Simulation summary

HSE06 hybrid DFT gives a hydrogen interstitial next to interstitial carbon in 4H-silicon carbide (net spin moment: 1 μB for charge 0, 0 μB for charge -1, metastable defect configuration for charge -1) (remark: such values missed their lab check) a luminescence band width at 0 K for capture of a hole by the defect with charge -1 of 0.42 eV.

HSE06 (partly with r2SCAN force constants) + T-matrix and Boltzmann transport gives a tantalum interstitial in zincblende gallium arsenide (charge state +2, 3 unpaired electrons, free-carrier scattering neglected, defect concentration 1 × 10²⁰ cm⁻³) (remark: the same calculation in r2SCAN missed its lab check on dopants that give free carriers; the defect's scattering is probably a little low; leaves out scattering by the defect's spin or reorientation) a ⟨τph-def⁻¹⟩ at 0.5 THz (IFC perturbation only) of 0.014 ns⁻¹, a ⟨τph-def⁻¹⟩ at 1 THz (IFC perturbation only) of 0.28 ns⁻¹, a ⟨τph-def⁻¹⟩ at 1.5 THz (IFC perturbation only) of 3.0 ns⁻¹, a ⟨τph-def⁻¹⟩ at 2 THz (IFC perturbation only) of 62 ns⁻¹, a ⟨τph-def⁻¹⟩ at 3 THz (IFC perturbation only) of 100 ns⁻¹ and a ⟨τph-def⁻¹⟩ at 4 THz (IFC perturbation only) of 97 ns⁻¹.

r2SCAN+rVV10 predicts that the etch step (*N)(*O)2SiF + H2O(g) → (*N)(*O)SiF(OH) + *OH (H2O breaking the Si-O back bond) on amorphous Si2N2O surface with 1.7 NH2/nm², 3.4 OH/nm² and 3.4 NH/nm² (Si with F at 1.59 Å, O at 1.62 and 1.62 Å and N at 1.70 Å in the initial state, 1.62 Å bond ruptured, 1.18 nm² per cell) (remark: not checked against measurements; its edge-sharing tetrahedra may be unusually reactive; one patch of a glass that a learned potential made; one site of one small amorphous model; the surface is metastable, as it has a lower form) has an E(product) − E(separated reactants) of -0.22 eV.

r2SCAN+rVV10//rev-vdW-DF2 predicts that the reaction Si3H8* → SiH3SiH2* + SiH3* on Si-terminated tetragonal WSi2(112) precovered with 4.8 CH3 per nm² (1.24 nm² cell) (remark: the same calculation in rev-vdW-DF2 missed its lab check on clean surfaces' barriers; the layer rearranges into a higher form than its reference, and a lower one may exist; the barrier may be too high, as the path starts above the reactants' lowest state; DFT didn't follow the whole path) has a reverse activation barrier from the separately adsorbed products of 1.43 eV.

HSE06 on r2SCAN geometries predicts that an In atom (neighbours O at 2.06, 2.08, 2.14, 2.22 and 2.34 Å; nearest metal Ga at 3.03 Å; 4.93 Å from the defect) at an O vacancy holding one H (charge 0; as H on metal; the missing O was bonded to 2 In and 1 Zn; nearest metals In at 1.9 Å, In at 2.1 Å, Zn at 2.1 Å, Ga at 3.3 Å and Zn at 3.4 Å) in amorphous InGaZnO4 generated with a cooling rate of 3 K/ps (remark: a learned potential made the glass; it may ionize in a larger cell; this form is never the stable one in HSE06) has a site-projected s spin magnetisation (PAW sphere) of 0.005 electrons, a p-orbital spin population in the atom's PAW sphere of 0.001 electrons and an atomic d spin population ρd within the PAW radius of 0.000 electrons.

RPBE//rev-vdW-DF2 predicts that the reaction AlH2(hfac)* → AlH(hfac)* + H* on Al/Cu-terminated η2-CuAl(001) (axes b < c < a) (hfac: hexafluoroacetylacetonate) (remark: this method puts whole depositions too far uphill) has a reaction energy E_rxn, non-interacting separate adsorbates of 0.07 eV.

harmonic transition-state theory on RPBE//rev-vdW-DF2 gives the reaction Hf(NH3)CpCl3* → Hf(NH2)CpCl3* + H* on Hf/N-terminated HfN(100) (remark: an adsorbate's ring lies on the surface, and has nearly left its metal; the barrier may be far too high, as the path may not begin at the reactant's lowest pose) a log10 k_fwd (s⁻¹) at 200 °C of -4.5, a log10 k_fwd (s⁻¹) at 300 °C of -1.6 and a log10 k_fwd (s⁻¹) at 400 °C of 0.4.

PBEsol on HSE06 geometries predicts that scandium replacing aluminum next to sulfur replacing nitrogen in wurtzite aluminum nitride (charge 0, spin 1/2, about Cs symmetry, nucleus: Sc with 4 N at 2.05 to 2.46 Å and 1 S at 2.39 Å, part of the defect and with the most spin) has a Voronoi atomic spin population ρ of 0.441 electrons.